Computed values

Calculations on MgCu2SnS4 [P-42m] with SOGGA yield a formation energy from the elements of -0.59 eV atom⁻¹.
Calculations on ordered In0.5AlGa0.5AsBi [Cm] with DFT (r2SCAN) yield a formation energy from the elements of -0.20 eV atom⁻¹.
Calculations on MoSe6Sr3 [P21/c] with DFT (r2SCAN) yield a formation energy from the elements of -1.36 eV atom⁻¹.
Calculations on palladium(II) selenide [R-3m] with hybrid DFT (HSE06) (remark: doubtful: it includes the strain energy of another functional's geometry) yield a formation energy from the elements of -0.26 eV atom⁻¹.
Calculations on Sc5HfLi4 [P4/mmm] with AM05 (remark: doubtful: it includes the strain energy of another functional's geometry) yield a formation energy from the elements of 0.20 eV atom⁻¹.
With DFT (r2SCAN), we obtain for Al3CoNiRu [P-3m1] (P-3m1-ordered, unlike-pair fraction 100%) a formation energy from the elements of -0.68 eV atom⁻¹.
With DFT-PBEsol, we obtain for Cu4MnS5 [I-4] a formation energy from the elements of -0.34 eV atom⁻¹.
With BEEF-vdW, we obtain for Fe3Co [Immm] (remark: doubtful: it includes the strain energy of another functional's geometry) a formation energy from the elements of -0.06 eV atom⁻¹.
With MS-B86bl, we obtain for Au9FeZn2 [P4/mmm] (remark: doubtful: it includes the strain energy of another functional's geometry) a formation energy from the elements of -0.08 eV atom⁻¹.
Calculations on AlNi6 [R-3] with DFT (r2SCAN) yield a formation energy from the elements of -0.08 eV atom⁻¹.
With hybrid DFT (HSE06), we obtain for Ag3Co3NiRu [P1] (P1-ordered, unlike-pair fraction 47%) (remark: doubtful: it includes the strain energy of another functional's geometry) a formation energy from the elements of 0.23 eV atom⁻¹.
With GAM, we obtain for Al3Co2 [P-3m1] a formation energy from the elements of -0.07 eV atom⁻¹.
Calculations on Ca3Cu2Be2P4 [P-3m1] with PET-OMAD-S (machine-learned potential) yield a formation energy from the elements of -0.82 eV atom⁻¹.
With RPA@r²SCAN, we obtain for InIrLi2 [I4/mmm] a formation energy from the elements of -0.19 eV atom⁻¹.
With DFT (r2SCAN), we obtain for AgAlO8S2 [C2/m] a formation energy from the elements of -1.76 eV atom⁻¹.
With HSE06+D3(BJ), we obtain for C6H5BrN2 [P-1] (remark: doubtful: the cell isn't fully relaxed) a formation energy from the elements of -0.03 eV atom⁻¹.
With DFT (r2SCAN), we obtain for Al6Cu3Ru [P3m1] a formation energy from the elements of -0.37 eV atom⁻¹.
With DFT (r2SCAN), we obtain for Cd3Mg2Se6Zn [P2/m] a formation energy from the elements of -0.87 eV atom⁻¹.
With RPA@r²SCAN, we obtain for C2CdGeZr4 [P-6m2] a formation energy from the elements of -0.76 eV atom⁻¹.
Calculations on C3Ge3Hf5Pb [P3m1] with DFT (LDA) (remark: doubtful: it includes the strain energy of another functional's geometry) yield a formation energy from the elements of -0.02 eV atom⁻¹.
With rev-vdW-DF2, we obtain for ordered W0.25Mo0.75Se0.75Te1.25 [P3m1] a formation energy from the elements of -0.34 eV atom⁻¹.
Calculations on AlCuHg2Te4 [Pmn21] with PET-OMAD-S+D3(BJ) (machine-learned potential) yield a formation energy from the elements of -0.11 eV atom⁻¹.
Calculations on Ba2YBiO2Te3 [Cm] with MACE-MPA-0 (machine-learned potential) yield a formation energy from the elements of -1.86 eV atom⁻¹.
Calculations on NbPtTa [Fmmm] with DFT (LDA) (remark: doubtful: it includes the strain energy of another functional's geometry) yield a formation energy from the elements of -0.38 eV atom⁻¹.